PBEsol gives the Mo monomer at an A step (square microfacet) on Ag(111) (remark: the same calculation in r2SCAN+rVV10 missed its lab check on barriers; the adatom is metastable, as it's lower once it enters or rearranges the surface) an E_a for hopping on the upper terrace of 0.050 eV, a step-edge diffusion barrier (hopping along the step's foot) of 0.368 eV, a step-descent barrier by hopping, from the upper step edge of 0.589 eV, an Ehrlich-Schwoebel (ES) barrier, hopping mechanism, as descent saddle minus terrace saddle of 0.566 eV, a push-out barrier for step descent, from the upper edge of 0.210 eV and an Ehrlich–Schwöbel barrier via atomic exchange (saddle-point energy at the step minus that on the terrace) of 0.187 eV.

RPBE predicts that stepped Pd(100) with a close-packed step and a single Pd adatom (remark: the same calculation in r2SCAN+rVV10 missed its lab check on barriers; the slab's magnetism may be an artefact) has an E_a for hopping on the upper terrace of 0.661 eV, a step-edge diffusion barrier (hopping along the step's foot) of 0.410 eV, a step-descent barrier by hopping, from the upper step edge of 0.874 eV, an Ehrlich-Schwoebel (ES) barrier, hopping mechanism, as descent saddle minus terrace saddle of 0.219 eV, a push-out barrier for step descent, from the upper edge of 0.796 eV and an Ehrlich–Schwöbel barrier via atomic exchange (saddle-point energy at the step minus that on the terrace) of 0.142 eV.

PBEsol gives Ti/Ir(100), single adatom at a close-packed step (remark: the same calculation in r2SCAN+rVV10 missed its lab check on barriers) an E_a for hopping on the upper terrace of 0.963 eV, a step-edge diffusion barrier (hopping along the step's foot) of 0.790 eV, a step-descent barrier by hopping, from the upper step edge of 1.556 eV, an Ehrlich-Schwoebel (ES) barrier, hopping mechanism, as descent saddle minus terrace saddle of 0.764 eV, a push-out barrier for step descent, from the upper edge of 1.490 eV and an Ehrlich–Schwöbel barrier via atomic exchange (saddle-point energy at the step minus that on the terrace) of 0.697 eV.